DFT results

InCrZrS3 (Cmcm)
functional: DFT-r2SCAN
incompressibility: 43 GPa

Pd4Pt5Cu (P4/mmm)
functional: DFT-r2SCAN
incompressibility: 223 GPa